DFT-HSE06 run on trigonal Al₂InBP₄ in P3m1, no. 156, V_Al⁰ (site 1 of 2), supercell size: 32 atoms (remark: doubtful) finished: cell spin magnetic moment = 0.500 μB, maximum local spin moment = 0.092 μB
DFT-PBEsol run on trigonal MgGeN₂ in P3m1, no. 156, In_Ge, +2% biaxial strain in the (0001) plane (indexed on the ordered cell), 1 in 9 finished: cell spin magnetic moment = 0.998 μB, maximum local spin moment = 0.258 μB
optB88-vdW+U run on trigonal ZnMgO₂ in P3m1, no. 156, N_O (site 1 of 8), 12.5% N-doped (remark: doubtful: the moment doesn't fit the electron count, so bands are partly filled on this k-mesh) finished: cell spin magnetic moment = 0.740 μB, maximum local spin moment = 0.416 μB
DFT-r2SCAN run on MgSiO3 in R3c, neutral Mg vacancy, 40-atom cell finished: cell spin magnetic moment = 2 μB, maximum local spin moment = 0.261 μB
DFT-PBEsol run on trigonal AlSc₂N₃ in P-3m1, no. 164, Si_N (next to 3 Al and 3 Sc), 8.33% Si-doped (remark: doubtful) finished: cell spin magnetic moment = 0.383 μB, maximum local spin moment = 0.065 μB
DFT-PBEsol run on AlGaN2 in P-4m2, neutral Ga vacancy, 32-atom cell (remark: doubtful: the cell, or its vacuum, may be too small for this result) finished: cell spin magnetic moment = 1 μB, maximum local spin moment = 0.334 μB
DFT-PBEsol run on rock-salt CdS in Fm-3m, Mn substituting for Cd, 1 in 16 (remark: doubtful: the moment doesn't fit the electron count, so bands are partly filled on this k-mesh) finished: cell spin magnetic moment = 4.779 μB, maximum local spin moment = 4.170 μB
DFT-PBE run on triclinic SiO₂ in P1, no. 1, Sb_Si (site 3 of 4), substituted fraction x = 1/8 finished: cell spin magnetic moment = 1 μB, maximum local spin moment = 0.233 μB
r2SCAN0 run on In5AlAs6 in P3m1, Pb substituting for In (site 1 of 5), 1 in 15 (remark: doubtful) finished: cell spin magnetic moment = 0.500 μB, maximum local spin moment = 0.048 μB
DFT-r2SCAN run on CsCl-type RhSc, V_Rh⁰, supercell size: 32 atoms (remark: doubtful) finished: cell spin magnetic moment = 1.074 μB
DFT-r2SCAN run on tetragonal SnSi₇ in I-42m, no. 121, Co_Si (site 1 of 3), substituted fraction x = 1/28 finished: cell spin magnetic moment = 0.997 μB, maximum local spin moment = 1.030 μB
DFT-PBEsol run on MnAl2Te4 in Fmm2, Ag substituting for Mn, 1 in 4 (remark: doubtful: the moment doesn't fit the electron count, so bands are partly filled on this k-mesh) finished: cell spin magnetic moment = 4.916 μB, maximum local spin moment = 4.068 μB